First-principles data

LDA predicts that Mg-doped wurtzite ZnS with Mg on 33.3% of cation sites (stress-free, one quasi-random Zn32Mg16S48 cell, uniform polarization reversal through the layered hexagonal structure) has a spontaneous polarization (half the charge switched along c) of 62.7 μC/cm².

LDA predicts that wurtzite-structure AlN containing 16.7 at.% gallium and 16.7 at.% gadolinium relative to total cations (stress-free, one quasi-random Al32Ga8Gd8N48 cell, uniform polarization reversal through the layered hexagonal structure) has a spontaneous polarization (half the charge switched along c) of 122.5 μC/cm².

LDA gives wurtzite AlN with Mg on 18.8% of the cation sites and compensating vacancies on 6.25% of the N sites (stress-free, one quasi-random Al39Mg9N45 cell, uniform polarization reversal through the layered hexagonal structure) a spontaneous polarization (half the charge switched along c) of 112.0 μC/cm².

r²SCAN+rVV10 predicts that Y-doped wurtzite AlN with Y on 33.3% of cation sites ((0001) film at -1% biaxial strain, one quasi-random Al32Y16N48 cell, uniform polarization reversal through the layered hexagonal structure) has a spontaneous polarization (half the charge switched along c) of 111.6 μC/cm², a mean travel of the anions relative to the cations of 1.168 Å and an effective charge of an anion over its travel of -2.96 e.